Simulation summary

When CuAgGaAlO₄ (space group I-4, #82) is calculated with SevenNet-0 (machine-learned potential) (remark: doubtful: the cell and its end members may not have kept one structure), the energy of mixing ΔE_mix (reference states: Ag₂GaAlO₄ and Cu₂GaAlO₄, both in space group I-4) is 16.20 meV/atom.